Simulation summary

Q: What does r²SCAN give for an O atom (bonded to 3 In and 1 Ga; 3.07 Å from the defect) at interstitial H (charge +1; as a hydroxyl; nearest metals Zn at 2.4 Å, In at 2.6 Å, Ga at 2.6 Å, In at 2.8 Å and In at 2.9 Å) in amorphous InGaZnO₄ quenched at 270 K/ps (remark: such values missed their lab check; a learned potential made the glass)?
A: The ¹⁷O C_Q is 3.04 MHz and the electric field gradient asymmetry parameter is 0.74.

Task: estimate the HSE06 on r²SCAN+rVV10 geometries result for AlN with 8.33% cation-site Lu doping in the layered-hexagonal (h-BN-type) phase, layers held planar (epitaxially strained to the (0001) plane of the wurtzite phase at +1% biaxial strain, single Al₄₄Lu₄N₄₈ SQS) (remark: not checked against measurements).
Answer: energy relative to the wz film 330.7 meV per formula unit